Crystal; Symmetry; System; Method; Remark; Result
hexagonal NiB; No. 194; (0001) in-plane biaxial strain of +3%, no out-of-plane cell relaxation; DFT-PBEsol; -; lowest zone-center optical phonon frequency (negative if imaginary) 183.4 1/cm
trigonal AlInN₂; No. 156; -2% biaxial strain parallel to (0001); DFT (LDA); -; lowest zone-center optical phonon frequency (negative if imaginary) 141.0 1/cm
tetragonal AlCuPt₂; No. 123; under uniaxial strain of +2.4% in the [001] direction; DFT-PBEsol; -; lowest zone-center optical phonon frequency (negative if imaginary) 91.80 1/cm
rhombohedral ZnCdSSe; No. 160; -; PET-OMat-S (machine-learned potential); -; lowest zone-center optical phonon frequency (negative if imaginary) 48.14 1/cm
trigonal SrAs₂O₆; No. 162; -; DFT (LDA); -; lowest zone-center optical phonon frequency (negative if imaginary) 135.2 1/cm
LaYTa2O8; C2; -; DFT-PBEsol; -; lowest zone-center optical phonon frequency (negative if imaginary) 109.7 1/cm
SnGeSiN4; I212121; -; PET-OMAD-S (machine-learned potential); -; lowest zone-center optical phonon frequency (negative if imaginary) 100.5 1/cm
rhombohedral NaHF₂; No. 166; -; DFT-PBEsol; -; "lowest zone-center optical phonon frequency (negative if imaginary) 154.8 1/cm; ⟨ε_∞⟩ 1.728"
tetragonal AlIn₂SbAs₂; No. 119; -1% biaxial strain parallel to (001); PET-OMat-S (machine-learned potential); -; lowest zone-center optical phonon frequency (negative if imaginary) 41.56 1/cm
hexagonal Sc₂H₃P₃O₉; No. 176; +3.6% biaxial strain parallel to (0001); DFT-PBE; -; lowest zone-center optical phonon frequency (negative if imaginary) 78.99 1/cm
cubic ZrBaO₃; No. 221; +2.4% biaxial strain parallel to (110); DFT-PBE; -; lowest zone-center optical phonon frequency (negative if imaginary) 29.47 1/cm
hexagonal HfN; No. 194; at a pressure of 5 GPa; DFT-PBE; -; lowest zone-center optical phonon frequency (negative if imaginary) 128.4 1/cm
cubic Mg₃Sb₂P₄; No. 215; +2.4% biaxial strain parallel to (001); MACE-MPA-0 (machine-learned potential); -; lowest zone-center optical phonon frequency (negative if imaginary) 88.94 1/cm
trigonal SnLi₂N₂; No. 164; -; MS2; doubtful; lowest zone-center optical phonon frequency (negative if imaginary) 268.2 1/cm
wurtzite CdSe; P63mc; +1.5% uniaxial strain along [0001]; DFT-PBEsol; -; lowest zone-center optical phonon frequency (negative if imaginary) 33.98 1/cm
tetragonal YC₂; -; -; DFT-r2SCAN; -; lowest zone-center optical phonon frequency (negative if imaginary) 328.1 1/cm
tetragonal GeBiSbS₄; No. 119; -; PET-OMat-S (machine-learned potential); -; lowest zone-center optical phonon frequency (negative if imaginary) -164.0 1/cm
Mg3CdZn4O8; Pm; -; DFT-PBE; -; lowest zone-center optical phonon frequency (negative if imaginary) 63.90 1/cm
trigonal Cu₂Au; No. 164; -; PET-OMAD-S (machine-learned potential); -; lowest zone-center optical phonon frequency (negative if imaginary) 74.89 1/cm
orthorhombic Ga₂SbP₂As; No. 44; -; DFT-PBEsol; -; lowest zone-center optical phonon frequency (negative if imaginary) 60.50 1/cm
B2 AlPt; -; +0.75% biaxial strain parallel to (001); PET-OMAD-S (machine-learned potential); -; lowest zone-center optical phonon frequency (negative if imaginary) 223.9 1/cm
tetragonal Pt₆FeMn; No. 123; -; SevenNet-0 (machine-learned potential); -; lowest zone-center optical phonon frequency (negative if imaginary) 57.48 1/cm
Y2TaNbO8; C2; -1.5% uniaxial strain along [001]; MACE-MPA-0 (machine-learned potential); -; lowest zone-center optical phonon frequency (negative if imaginary) 113.1 1/cm
Nb2MoVO8; Cmm2; -; PET-OMat-S (machine-learned potential); "not the ground state; doubtful: it relaxed to a cell whose proportions differ from the given one's by over 8%"; lowest zone-center optical phonon frequency (negative if imaginary) 48.65 1/cm
1T-TiSe₂; No. 164; -2.4% biaxial strain parallel to (0001); PBE+D3(BJ); -; lowest zone-center optical phonon frequency (negative if imaginary) 140.6 1/cm
LiNbO3; Pm-3m; -; PET-OMat-S (machine-learned potential); -; lowest zone-center optical phonon frequency (negative if imaginary) -241.7 1/cm
half-Heusler NiMnSb; F-43m; -; AM05; -; lowest zone-center optical phonon frequency (negative if imaginary) 186.6 1/cm
rhombohedral Al₄P₃As; No. 160; +4.5% shear deformation between [11̄00] and [0001]; DFT-PBE; -; "lowest zone-center optical phonon frequency (negative if imaginary) 67.49 1/cm; ⟨ε_∞⟩ 8.497; isotropically averaged refractive index n(λ → ∞) 2.915"
trigonal AlGa₂SbAs₂; No. 156; -; DFT-r2SCAN; -; lowest zone-center optical phonon frequency (negative if imaginary) 51.86 1/cm
NbNiCo2; P4/mmm; -; DFT-PBEsol; -; lowest zone-center optical phonon frequency (negative if imaginary) 178.4 1/cm
Cr3VSi4; R3; -; MACE-MPA-0 (machine-learned potential); -; lowest zone-center optical phonon frequency (negative if imaginary) 138.7 1/cm
tetragonal NbGaPb₂O₆; No. 123; -; SevenNet-l3i5 (machine-learned potential); -; lowest zone-center optical phonon frequency (negative if imaginary) -157.2 1/cm